First-principles data

Task: estimate the transition-state theory on optB88-vdW//r²SCAN+rVV10 result for MoO2Cl2 adsorbed on a full inhibitor layer of (dimethylamino)dimethyl(octyl)silane (bound by SiMe2(nOct)(NMe2) + H* → SiC10H23* + C2H7N; 2.8 per nm²), less one molecule per cell, on amorphous SiO2 with 4.1 OH/nm² (1.45 nm² cell) (remark: not checked against measurements; one patch of a glass that a learned potential made; the reference layer relaxed to a lower form; the slab has a lower form; with estimated vibrations).
Answer: log10 of the rate constant of molecular desorption in s⁻¹ (250 °C) 11.2 and log10 of the rate constant of molecular desorption in s⁻¹ (400 °C) 12.8

Q: What does transition-state theory on ωB97M-V//r²SCAN+rVV10 give for tetrakis(dimethylamido)hafnium adsorbed on a full inhibitor layer of 1-octanethiol (bound by OctSH + OH* → C8H17S* + H2O; 4.2 per nm²), less one molecule per cell, on amorphous HfO2 with 6.7 OH per nm² (1.19 nm² cell) (remark: not checked against measurements; one patch of a glass that a learned potential made; with estimated vibrations)?
A: The log10 of the rate constant of molecular desorption in s⁻¹ (150 °C) is 10.8 and the log10 of the rate constant of molecular desorption in s⁻¹ (250 °C) is 12.4.

Q: What does transition-state theory on optB88-vdW//r²SCAN+rVV10 give for (cyclopentadienyl)indium adsorbed on a full inhibitor layer of (dimethylamino)trimethylsilane (bound by SiMe3(NMe2) → SiC5H14N* + ½ H2; 2.0 per nm²) on Mo (110), bare (1.54 nm² cell) (remark: not checked against measurements; it binds more strongly between the inhibitors; rates may be too high at low temperature; with estimated vibrations)?
A: The log10 of the rate constant of molecular desorption in s⁻¹ (150 °C) is 11.3, the log10 of the rate constant of molecular desorption in s⁻¹ (250 °C) is 12.3 and the log10 of the rate constant of molecular desorption in s⁻¹ (350 °C) is 12.9.

Q: What does transition-state theory on optB88-vdW//r²SCAN+rVV10 give for trichloro(cyclopentadienyl)hafnium adsorbed on a full inhibitor layer of acetic acid (bound by AcOH → C2H3O2* + ½ H2; 6.7 per nm²) on Cu (111), bare (1.48 nm² cell) (remark: not checked against measurements; with estimated vibrations)?
A: The log10 of the rate constant of molecular desorption in s⁻¹ (150 °C) is 12.5.